Simulation summary

formula, symmetry, case, functional, remark, electron band mass [mₑ], experimental value
brookite TiO2, Pbca, +4.5% shear strain between [010] and [001], GFN1-xTB (tight binding), doubtful, 2.79, "unstrained TiO2 (anatase, I41/amd): electron mass 1 m_e (smallest effective mass, slightly oxygen-deficient)"
N-Nb2O5, "C2/m, monoclinic", "(100) biaxial strain, ε = -1.5%", r2SCAN+rVV10, -, 0.70, "Nb2O5 (α): electron mass 4 m_e (oxygen-deficient, n-type, Seebeck effect)"
chalcopyrite AgGaTe2, -, "(001) biaxial strain, ε = +0.5%", hybrid DFT (HSE06), -, 0.10, -
C16H22N2O4S, P1, at 4 GPa, rVV10, -, 0.77, -